{"compound": "Ti2MnGa2", "space_group": "P4/mbm", "method": "r2SCAN meta-GGA", "ε_2^inter(0.5 eV)": 44, "ε_2^inter(0.75 eV)": 33, "ε_2^inter(1 eV)": 29, "ε_2^inter(1.25 eV)": 26, "ε_2^inter(1.5 eV)": 22, "ε_2^inter(2 eV)": 23}
{"compound": "CuRh5Y6", "space_group": "No. 65", "method": "r2SCAN meta-GGA", "ε_2^inter(3 eV)": 9.7, "ε_2^inter(5 eV)": 8.8}
{"compound": "Hf3AuCN", "space_group": "P-3m1", "method": "r2SCAN meta-GGA", "ε_2^inter(3 eV)": 8.7, "ε_2^inter(5 eV)": 7.5}
{"compound": "Cu3La2Ge5", "space_group": "No. 72", "method": "r2SCAN meta-GGA", "ε_2^inter(0.5 eV)": 71, "ε_2^inter(0.75 eV)": 47, "ε_2^inter(1 eV)": 37, "ε_2^inter(1.25 eV)": 32, "ε_2^inter(1.5 eV)": 29, "ε_2^inter(2 eV)": 23}
{"compound": "Ga2ZnMg2", "space_group": "No. 38", "method": "r2SCAN meta-GGA", "ε_2^inter(3 eV)": 9.8, "ε_2^inter(5 eV)": 2.4}
{"compound": "Ag4Ca4Sr3", "space_group": "No. 71", "method": "r2SCAN meta-GGA", "ε_2^inter(0.5 eV)": 61, "ε_2^inter(0.75 eV)": 43, "ε_2^inter(1 eV)": 30, "ε_2^inter(1.25 eV)": 23, "ε_2^inter(1.5 eV)": 14, "ε_2^inter(2 eV)": 5.3}
{"compound": "SnIr4Y5", "space_group": "No. 123", "method": "r2SCAN meta-GGA", "ε_2^inter(3 eV)": 11, "ε_2^inter(5 eV)": 11}
{"compound": "ZnCa2SrBa", "space_group": "No. 123", "method": "r2SCAN meta-GGA", "ε_2^inter(0.5 eV)": 44, "ε_2^inter(0.75 eV)": 41, "ε_2^inter(1 eV)": 30, "ε_2^inter(1.25 eV)": 16, "ε_2^inter(1.5 eV)": 11, "ε_2^inter(2 eV)": 6.2}